First-principles data

When Na2TlGdI6 in C2 is calculated with r²SCAN+rVV10, the other spins edge below the valence band top is 0.03 eV and the other spins edge above the conduction band bottom is 0.82 eV.